the gas-phase abstraction Co(Me-amd)2 + OH → Co(CH3NC(CH3)NCH2)(Me-amd) + H2O, Me-amd: N,N'-dimethylacetamidinate | ωB97X-D3(BJ) | O-H distance (new bond in the second product) 0.96 Å | O-H Mayer bond order (new bond in the second product) 1.00 | Hirshfeld charge on the O in the second product -0.33 e
Ir(acac)(cod) + CH3OH → IrH(CH3O)(acac)(cod) (oxidative addition, gas phase), acac: acetylacetonate, cod: 1,5-cyclooctadiene | ωB97X-D3(BJ) (remark: a species has a lower, rearranged form) | O-H distance (broken bond, in the product) 2.48 Å | O-H Mayer bond order (broken bond, in the product) 0.00 | Ir-O distance (new bond in the product) 2.00 Å | Ir-O Mayer bond order (new bond in the product) 0.71 | Ir-H distance (new bond in the product) 1.56 Å | Ir-H Mayer bond order (new bond in the product) 0.87
transition state of the gas-phase oxidative addition Rh(acac)(cod) + CH3OH → RhH(CH3O)(acac)(cod), singlet path; acac: acetylacetonate, cod: 1,5-cyclooctadiene | ωB97X-D3(BJ) | O-H distance (breaking bond) 1.49 Å | O-H Mayer bond order (breaking bond) 0.29 | Rh-O distance (forming bond) 2.07 Å | Rh-O Mayer bond order (forming bond) 0.49 | Rh-H distance (forming bond) 1.56 Å | Rh-H Mayer bond order (forming bond) 0.62
reactant complex of the gas-phase oxidative addition NbCp(CO)3 + H2O → NbHCp(OH)(CO)3, singlet spin state | ωB97X-D3(BJ) | O-H distance (bond that the reaction breaks) 0.97 Å | O-H Mayer bond order (bond that the reaction breaks) 0.96 | Nb-O distance (bond that the reaction forms) 2.37 Å | Nb-O Mayer bond order (bond that the reaction forms) 0.33 | Nb-H distance (bond that the reaction forms) 2.91 Å | Nb-H Mayer bond order (bond that the reaction forms) 0.03